DFT results

HSE06 predicts that a Si atom (bonded to 1 O at 1.62 Å and 3 Si at 2.33 to 2.34 Å; bonded to the added O; 9.0 Å into the Si from the interface) at interstitial O (charge 0; 7.9 Å into the Si from the interface) in a stack of SiO$_{2}$-covered Si(110) (remark: one small model of the interface) has a ground-state Si partial charge from intrinsic atomic orbitals of 0.57 e.